{"formula": "tetragonal Sr3HfZrO7", "sg": "I4mm", "xc": "DFT-PBEsol", "V/N [Å³ per atom]": 14.6}
{"formula": "pyrophanite (MnTiO3)", "sg": "R-3", "case": "-4.5% biaxial strain in the (0001) plane, other dimensions held", "xc": "PET-OMat-S (machine-learned potential)", "energy difference ΔE with respect to the unstrained lattice [meV/atom]": 66.34, "avg. in-plane stress (+ = tension) [GPa]": -22.90}
{"formula": "trigonal Zn8S7Se", "sg": "P3m1", "case": "biaxially strained by +0.75% in the (0001) plane", "xc": "DFT-PBE", "energy difference ΔE with respect to the unstrained lattice [meV/atom]": 0.785, "avg. in-plane stress (+ = tension) [GPa]": 1.049}
{"formula": "VCrH", "sg": "Cm", "case": "+4.5% biaxial strain in the (001) plane", "xc": "SCAN", "density of states N(E) averaged over approximately EF ± 0.2 eV [states/eV per atom]": 0.523, "mean Fermi speed [10⁵ m/s]": 3.368}
{"formula": "orthorhombic LiLaVAs2", "sg": "Pmmm", "case": "magnetic ordering: ferromagnetic", "xc": "DFT-PBEsol", "net magnetization [μ_B/atom]": 0.41}
{"formula": "cubic lead(II) zirconate", "sg": "Pm-3m", "case": "starting from the Pm-3m structure", "xc": "DFT-PBE", "formation energy from the elements [eV/atom]": -2.44}
{"formula": "tetragonal BaCaTi2O6", "sg": "P4/mmm", "case": "biaxially strained by +1% in the (001) plane", "xc": "rigid-ion Morse (force field)", "energy difference ΔE with respect to the unstrained lattice [meV/atom]": 1.924, "avg. in-plane stress (+ = tension) [GPa]": 2.467}
{"formula": "WMoO4", "case": "sheet", "xc": "optB88-vdW", "theoretical lowest direct bandgap [eV]": 1.752}
{"formula": "rutile-type nickelous fluoride", "case": "+1.6% [110] uniaxial strain", "xc": "PBE+U", "largest local magnetic moment (spin contribution) [Bohr magnetons]": 1.811, "experiment": "unstrained NiF2 (rutile, P42/mnm): ordered moment 2 μB (for Ni)"}
{"formula": "Ti3Sn", "sg": "Cmcm", "xc": "DFT-PBE", "longest Ti bond length in the first coordination shell [Å]": 3.056}
{"formula": "alpha-gallium sesquioxide", "case": "+1% [0001] uniaxial strain", "xc": "HSE06@PBE", "theoretical band-gap energy [eV]": 4.36, "experiment": "unstrained Ga2O3 (α, corundum, R-3c): band gap 5.1 eV"}
{"formula": "CsCl-type CoGa", "case": "in the CoAl lattice", "xc": "DFT-PBE", "net magnetization [μ_B/atom]": 0.00}
{"formula": "PdNi2", "sg": "Immm", "case": "+1% biaxial strain in the (010) plane", "xc": "DFT-PBEsol", "density of states N(E) averaged over approximately EF ± 0.2 eV [states/eV per atom]": 1.638, "spin polarisation in the vicinity of the Fermi level [%]": -80.88, "largest local magnetic moment (spin contribution) [Bohr magnetons]": 0.707, "energy difference ΔE with respect to the unstrained lattice [meV/atom]": 1.341, "avg. in-plane stress (+ = tension) [GPa]": 1.766}
{"formula": "tetragonal zirconium oxide sulfide (ZrOS)", "sg": "I-4m2", "xc": "r2SCAN+rVV10", "harmonic mean of the directional hole effective masses [m_e]": 0.795}
{"formula": "Ti2PdPt", "sg": "Pmm2", "xc": "MACE-MPA-0 (machine-learned potential)", "remark": "without LO-TO splitting", "highest phonon wavenumber at q = 0 (without LO–TO splitting) [cm⁻¹]": 217}
{"formula": "Pb6SnS7", "sg": "R-3", "xc": "HSE03", "theoretical band-gap energy [eV]": 0.35}